At the MACE-MPA-0 (machine-learned potential) level, a neutral S-on-Mg antisite defect (site 3 of 3) in ZnMg6S7 (R-3m) (42-site supercell, all Δμ = 0 relative to the elemental phases) shows an E_f of 5.2 eV.

According to PBE+D3(BJ), SnPtSe4 (C2/m) has an average interlayer spacing of 5.494 angstrom.

According to revPBE, Mo2WNbS8 (Pmm2) (remark: doubtful) has a density of electronic states g(E) within roughly 0.4 eV on either side of the Fermi level of 0.242 states/eV per atom.

At the HSE06 level, a 2D form of MoW2Te2SSe3 (remark: doubtful) shows an electron affinity of 3.4 eV.

According to PBE, a film with its surfaces parallel to the (100) planes of NiRu (slab thickness ca. 8 Å, Miller indices {111} in the underlying cubic lattice, Rh substitution at the outermost Ni positions) has a density of electronic states g(E) within roughly 0.2 eV on either side of the Fermi level of 1.501 states/eV per atom.

At the PBE level, a (11-20)-oriented surface of ZnHgMgTe3 (P3m1) (film thickness 11.2 Å) shows an electron affinity of 3.8 eV.

According to PBEsol, AgTe3 (Im-3m) (remark: doubtful) has a density of electronic states g(E) within roughly 0.4 eV on either side of the Fermi level of 0.490 states/eV per atom.

At the PBE+D3(BJ) level, Al incorporated on the Zr sublattice in NbZrS3Te (P3m1) (1 of 4 replaced) shows a length of lattice vector a of 3.407 angstrom, a cell parameter along the c axis of 12.81 angstrom, a ⟨d_NN⟩ (dopant site, 3-fold coordination) of 2.211 angstrom and a relative change in volume per atom of 2.103 %.